DFT results

Q: What does HISS give for ordered Si<sub>0.5</sub>Ge<sub>0.25</sub>Sn<sub>0.25</sub> (space group Fmm2, #42)?
A: The computed direct band gap is 0.937 eV.